DFT results

Formula, Symmetry, Theory, Direct absorption onset at α = 1 μm⁻¹ [eV], Calculated excess of the optical onset over the energy gap [eV], Direct absorption onset at α = 10 μm⁻¹ [eV], Direct-transition absorption coefficient α(589 nm) [per μm], "Ideal solar cell efficiency η (thickness L = 0.5 μm, direct absorption) [%]"
HgRb2O2, I4/mmm, r2SCAN shifted to the HSE06 gap, 4.15, 0.63, 4.25, 0.00, 0.0